HSE06 on r2SCAN geometries run on amorphous InGaZnO4 cooled from the melt at 3 K/ps, Ga atom (with a share of the trapped electrons; neighbours O at 1.86, 1.91 and 1.93 Å; nearest metal In at 2.80 Å; 1.83 Å from the defect) at an O vacancy holding one H (charge -1; as H on metal; the missing O was bonded to 1 In, 1 Ga and 1 Zn; nearest metals In at 1.7 Å, Ga at 1.8 Å, Zn at 2.1 Å, Zn at 2.8 Å and Ga at 3.1 Å) (remark: such values missed their lab check; a learned potential made the glass; metals trap two of the electrons, and in HSE06 such forms are almost never as stable as charge +1) finished: C_Q (e²qQ/h) of ⁷¹Ga = 8.9 MHz, asymmetry η_Q of the quadrupole coupling tensor = 0.71